Compound  Space group  Case  Method  Remark  Result
BaSr4Zn  P4/mmm  (110) facet, 8.5 Å thick film  r2SCAN meta-GGA  doubtful  density of states within about 0.2 eV of the Fermi level 1.237 states/eV per atom
Ti2PdN  R-3m  (11-20) facet, 8.8 Å thick film  HISS  -  density of states within about 0.2 eV of the Fermi level 0.381 states/eV per atom
Si3C  Cmcm  (001) surface, 8.3 Å film  MS-PBEl  -  density of states within about 0.2 eV of the Fermi level 0.459 states/eV per atom
Nb4O5  P4_2/nmc  (001) facet, 7.2 Å thick film  r2SCAN meta-GGA  -  density of states within about 0.2 eV of the Fermi level 0.243 states/eV per atom
YbAu2Si2  I4/mmm  (100) surface, 10.6 Å film  SG4  doubtful  density of states within about 0.2 eV of the Fermi level 0.411 states/eV per atom
ZrFe4Si2  P4_2/mnm  (100) facet, 6.8 Å thick film  r2SCAN meta-GGA  -  density of states within about 0.2 eV of the Fermi level 0.483 states/eV per atom; spin polarisation near the Fermi level -26.58 %; largest spin moment on one atom 3.007 μB
SrPtAs  P-6m2  -  r2SCAN meta-GGA  -  density of states within about 0.2 eV of the Fermi level 0.475 states/eV per atom; mean Fermi velocity 6.100 10⁵ m/s
YbSn3  Pm-3m  (111) surface, 8.0 Å film  r²SCAN+D3(BJ)  -  density of states within about 0.2 eV of the Fermi level 0.544 states/eV per atom
LaScP  I4/mmm  (100) facet, 8.3 Å thick film  r²SCAN+SOC  -  density of states within about 0.2 eV of the Fermi level 1.151 states/eV per atom
Mn2Co3Si  Cmmm  (010) facet, 6.0 Å thick film  r2SCAN meta-GGA  -  density of states within about 0.2 eV of the Fermi level 0.394 states/eV per atom; spin polarisation near the Fermi level 18.57 %; largest spin moment on one atom 3.735 μB
HfTiMoCu  P4mm  -  DFT (PBEsol)  -  density of states within about 0.2 eV of the Fermi level 0.891 states/eV per atom; mean Fermi velocity 3.541 10⁵ m/s; shear modulus (Hill average) 52.10 GPa; Young's modulus (Hill average) 140.3 GPa; elastic constant C11 237.6 GPa; elastic constant C12 131.7 GPa
Y8IrZn2  C2/m  (100) facet, 8.4 Å thick film  HSE12s  -  density of states within about 0.2 eV of the Fermi level 0.944 states/eV per atom